binary-encounter-Bethe (BEB) theory on Hartree-Fock orbitals with an ωB97M-V threshold run on gaseous LaCl2, name: lanthanum dichloride (remark: not checked against measurements; Hartree-Fock's electronic state may differ from DFT's) finished: electron-impact ionization rate coefficient (Maxwellian electrons, kT = 2 eV) = 2e-15 m³/s, electron-impact ionization rate coefficient (Maxwellian electrons, kT = 3 eV) = 8.2e-15 m³/s, electron-impact ionization rate coefficient (Maxwellian electrons, kT = 5 eV) = 3.2e-14 m³/s, electron-impact ionization rate coefficient (Maxwellian electrons, kT = 10 eV) = 1.2e-13 m³/s
binary-encounter-Bethe (BEB) theory on Hartree-Fock orbitals with an ωB97M-V threshold run on gaseous ZrCl3(NC4H8), name: trichloro(pyrrolidino)zirconium (remark: not checked against measurements; Hartree-Fock's electronic state may differ from DFT's) finished: electron-impact ionization rate coefficient (Maxwellian electrons, kT = 2 eV) = 4e-16 m³/s, electron-impact ionization rate coefficient (Maxwellian electrons, kT = 3 eV) = 3.7e-15 m³/s, electron-impact ionization rate coefficient (Maxwellian electrons, kT = 5 eV) = 2.7e-14 m³/s, electron-impact ionization rate coefficient (Maxwellian electrons, kT = 10 eV) = 1.6e-13 m³/s
binary-encounter-Bethe (BEB) theory on Hartree-Fock orbitals with an ωB97M-V threshold run on gaseous GaMe3(NHMe2), name: (dimethylamine)trimethylgallium (remark: not checked against measurements) finished: electron-impact ionization rate coefficient (Maxwellian electrons, kT = 2 eV) = 6.3e-16 m³/s, electron-impact ionization rate coefficient (Maxwellian electrons, kT = 3 eV) = 4.5e-15 m³/s, electron-impact ionization rate coefficient (Maxwellian electrons, kT = 5 eV) = 2.7e-14 m³/s, electron-impact ionization rate coefficient (Maxwellian electrons, kT = 10 eV) = 1.4e-13 m³/s
binary-encounter-Bethe (BEB) theory on Hartree-Fock orbitals with an ωB97M-V threshold run on gaseous Bi(SiH3), name: (silyl)bismuth (remark: not checked against measurements) finished: electron-impact ionization rate coefficient (Maxwellian electrons, kT = 2 eV) = 1.3e-15 m³/s, electron-impact ionization rate coefficient (Maxwellian electrons, kT = 3 eV) = 6.7e-15 m³/s, electron-impact ionization rate coefficient (Maxwellian electrons, kT = 5 eV) = 2.9e-14 m³/s, electron-impact ionization rate coefficient (Maxwellian electrons, kT = 10 eV) = 1.1e-13 m³/s